Simulation summary

Si: silicon with 2 Pd and 1 H added, in charge state +1, structure 5863b5
functional: PBEsol
energy from the start: -0.19 eV